gas-phase oxidative addition Rh(C2H4)2(acac) + N2H4 → Rh(C2H4)2(acac)(NH2)2, acac: acetylacetonate; transition-state theory with Eckart tunneling on ωB97M-V//ωB97X-D3(BJ) (remark: this method missed its lab check on rates; spin-contaminated; may be far slower at low pressure); log₁₀[k_∞(100 °C)/(cm³ molec⁻¹ s⁻¹)]: -44.1; log₁₀[k_∞(200 °C)/(cm³ molec⁻¹ s⁻¹)]: -37.8; log₁₀[k_∞(300 °C)/(cm³ molec⁻¹ s⁻¹)]: -33.6; log₁₀[k_∞(400 °C)/(cm³ molec⁻¹ s⁻¹)]: -30.6